Simulation summary

At the PBEsol on HSE06 geometries level, an O vacancy (charge +2; 0.6 Å into the amorphous InGaZn4O7 from the interface; nearest its centre are O at 2.0 Å, O at 2.3 Å and Hf at 2.4 Å) in a stack of amorphous HfO2 on amorphous InGaZn4O7 (remark: atoms' shifts narrowly missed their lab check; one small model of the interface; includes a wider rearrangement of the stack) shows a Ga 2p ΔBE due to the defect (initial state, single atom, r = 2.9 Å from the defect centre) of 0.16 eV, an O 1s ΔBE due to the defect (initial state, single atom, r = 2.9 Å from the defect centre) of 0.40 eV, an O 1s ΔBE due to the defect (initial state, single atom, r = 3.0 Å from the defect centre) of 0.46 eV, an initial-state O 1s core-electron binding energy shift (ΔCEBE) induced by the defect on one atom lying 3.1 Å from its centre, the lower in value of 2 classes at that radius of 0.01 eV, an initial-state ΔBE(O 1s) due to the defect (single atom, higher ΔBE of 2 site types 3.1 Å from defect center) of 0.53 eV and a Zn 2p ΔBE due to the defect (initial state, single atom, r = 3.2 Å from the defect centre) of 0.34 eV. According to PBEsol on HSE06 geometries, an N vacancy (charge +3; 6.2 Å into the GaN from the interface at the N face (000-1) of GaN; nearest its centre are Ga at 2.4 Å, Ga at 2.4 Å and Ga at 2.4 Å) in a stack of pseudomorphic Al0.25Ga0.75N on GaN(0001) (remark: atoms' shifts narrowly missed their lab check; one small model of the interface; the alloy is an ordered stand-in) has a change in Ga 2p binding energy on introducing the defect (initial-state model, 3-atom average at 2.4 Å from the defect centre) of 1.92 eV, a Ga 2p ΔBE due to the defect (initial state, single atom, r = 2.5 Å from the defect centre) of 1.71 eV, a defect-caused initial-state shift of the N 1s binding energy averaged over the 3 atoms 3.2 Å from the defect's center that form the 3rd highest-valued of 3 sorts there of 1.16 eV, an initial-state N 1s chemical shift caused by the defect, mean over 8 atoms at d = 3.2 Å from the defect's centre, the 2nd highest of 3 groups there of 1.28 eV, a defect-induced N 1s BE shift without final-state effects (one atom 3.2 Å from the defect center, maximum signed value of the 3 site types there) of 1.32 eV and a Ga 2p ΔBE due to the defect (initial state, single atom, r = 3.2 Å from the defect centre) of 1.12 eV. At the PBEsol on HSE06 geometries level, an O vacancy with added Cl (charge +1; 2.5 Å into the amorphous InGaZnO4 from the interface; nearest its centre are Cl at 0.0 Å, Zn at 2.4 Å and Ga at 2.7 Å) in a stack of amorphous SiO2 film on amorphous InGaZnO4 (remark: atoms' shifts narrowly missed their lab check; one small model of the interface; includes a wider rearrangement of the stack) shows a Ga 2p ΔBE due to the defect (initial state, single atom, r = 3.5 Å from the defect centre) of 0.17 eV and an O 1s ΔBE due to the defect (initial state, single atom, r = 3.6 Å from the defect centre) of 0.08 eV. According to PBEsol on HSE06 geometries, a Ga dangling bond (backed by three N) with added Cl (charge 0; 0.1 Å into the GaN from the interface at the Ga face (0001) of GaN; nearest its centre are Cl at 1.1 Å, Ga at 1.1 Å and N at 2.2 Å) in a stack of Al2SiO5 on GaN(0001) (remark: atoms' shifts narrowly missed their lab check; one small model of the interface; includes a wider rearrangement of the stack) has a Ga 2p ΔBE due to the defect (initial state, single atom, r = 1.1 Å from the defect centre) of 0.61 eV, a N 1s ΔBE due to the defect (initial state, single atom, r = 2.2 Å from the defect centre) of 0.11 eV, a N 1s ΔBE due to the defect (initial state, single atom, r = 2.5 Å from the defect centre) of 0.23 eV, a N 1s ΔBE due to the defect (initial state, single atom, r = 2.6 Å from the defect centre) of 0.32 eV, a Ga 2p ΔBE due to the defect (initial state, single atom, r = 2.9 Å from the defect centre) of -0.08 eV and an O 1s ΔBE due to the defect (initial state, single atom, r = 3.1 Å from the defect centre) of 0.45 eV.